{"compound": "Cd3SbCl3", "space_group": "Pm-3m", "method": "optB88-vdW", "E_form [eV atom⁻¹]": -0.80}
{"compound": "KBaBi", "space_group": "P-62m", "method": "r²SCAN", "E_form [eV atom⁻¹]": -0.88}
{"compound": "NaYO2", "space_group": "I4_1/amd", "method": "r²SCAN", "E_form [eV atom⁻¹]": -3.11}
{"compound": "Fe4Co6MnPd5", "space_group": "P-1", "method": "r²SCAN", "remark": "doubtful: it includes the strain energy of another functional's geometry", "E_form [eV atom⁻¹]": 0.01}
{"compound": "YIn2AlN4", "space_group": "I4/mmm", "method": "RPA@r2SCAN", "E_form [eV atom⁻¹]": -0.65}
{"compound": "Cr3P4", "space_group": "Immm", "method": "GGA-PBEsol", "E_form [eV atom⁻¹]": -0.41}
{"compound": "CrFeIr2", "space_group": "P2/m", "method": "r²SCAN", "remark": "doubtful: it includes the strain energy of another functional's geometry", "E_form [eV atom⁻¹]": -0.06}
{"compound": "La8In6AlTl", "space_group": "Fmm2", "method": "r²SCAN", "remark": "doubtful: it includes the strain energy of another functional's geometry", "E_form [eV atom⁻¹]": -0.59}
{"compound": "Sc2Rh4ZnSn", "space_group": "R-3m", "method": "r²SCAN", "E_form [eV atom⁻¹]": -0.93}
{"compound": "PdFe4", "space_group": "C2/m", "method": "SevenNet-l3i5 (machine-learned potential)", "E_form [eV atom⁻¹]": -0.09}
{"compound": "C10H7Br2NO3S", "space_group": "P-1", "method": "LDA", "remark": "doubtful: it includes the strain energy of another functional's geometry", "E_form [eV atom⁻¹]": -0.30}
{"compound": "CoNi2InSb", "space_group": "P-6m2", "method": "OFR2", "remark": "doubtful: it includes the strain energy of another functional's geometry", "E_form [eV atom⁻¹]": -0.06}
{"compound": "Co3Pt2Si5", "space_group": "C2/m", "method": "GGA-PBEsol", "E_form [eV atom⁻¹]": -0.43}
{"compound": "Ca2HgO3", "space_group": "P-3m1", "method": "MACE-MPA-0 (machine-learned potential)", "E_form [eV atom⁻¹]": -2.17}
{"compound": "Ga5In2P4Sb3", "space_group": "R3m", "method": "MS0", "remark": "doubtful: it includes the strain energy of another functional's geometry", "E_form [eV atom⁻¹]": -0.15}
{"compound": "AuAl3In2Se8", "space_group": "P-4", "method": "GGA-PBEsol", "E_form [eV atom⁻¹]": -0.59}